First-principles data

formula, case, method, remark, "ε(0/-1) − E_VBM, a-Al2O3 [eV]"
V_O + H near the interface of a-Al2O3 on a-SiO2, "z = 0.5 Å into amorphous SiO2, with z = 0 at interface 1", HSE06 hybrid DFT, one site in one model; a metastable level; the defect moves or rebonds away from this site; includes a wider rearrangement of the stack; this method missed its lab check, 3.68